Al (#225), decohesion at a (111) layer of chromium atoms substituting for aluminum, Cr areal density 3.63 nm⁻², i.e. 1 per 4 in-plane primitive cells, uncharged cell, interlayer spacing 2.30 Å at the cut by r²SCAN → traction (at a rigid opening of 2.2 Å) 2.50 GPa